When Sr2WO4S in P4/mbm is calculated with DFT-r2SCAN, the calculated band-gap energy is 0.00 eV.

When Bi3S5 in P-1 is calculated with r2SCAN+rVV10, the calculated smallest direct gap is 1.33 eV.

We ran DFT-r2SCAN on Mo2B2O9 in C2 and found that its density is 3.46 g/cm3, its formation energy ΔE_cp relative to the most competing phases is 54 meV per atom and its cohesive energy of the solid is 5.98 eV atom⁻¹.

When NaNdO2 in I41/amd is calculated with r2SCAN+rVV10, the average volume per atom is 15.2 Å^3/atom.

We ran GW (G0W0 from r2SCAN) on ScAl2N3 in Cmc21 and found that its calculated band-gap energy is 4.85 eV.

When GeNbO4 in P21/c is calculated with DFT-r2SCAN, the E_f is -2.28 eV atom⁻¹.

We ran DFT-r2SCAN on Y3Co6Al2 in Im-3m and found that its density is 6.33 g/cm3, its formation energy ΔE_cp relative to the most competing phases is 26 meV per atom, its cohesive energy of the solid is 4.61 eV atom⁻¹ and its total DOS at the Fermi energy is 0.82 per eV per atom.

We ran DFT-r2SCAN on TiGa2Sn2 in Pn-3m and found that its average volume per atom is 23.1 Å^3/atom.

We ran DFT-r2SCAN on Si3N4 in I-42m and found that its compression modulus is 212 GPa. In experiments on Si3N4 (β, P63/m), the bulk modulus is 234 GPa (ceramic, hot-pressed, textured).

We ran DFT-HSE06 on Zn2BeSe3 in P31 and found that its calculated band-gap energy is 3.20 eV.

When Sb2O3F4 in C2/c is calculated with DFT-r2SCAN, the shear modulus is 34 GPa and the elastic modulus is 78 GPa.

We ran DFT-r2SCAN on Mn4ZnGa in P3m1 and found that its average volume per atom is 14.4 Å^3/atom.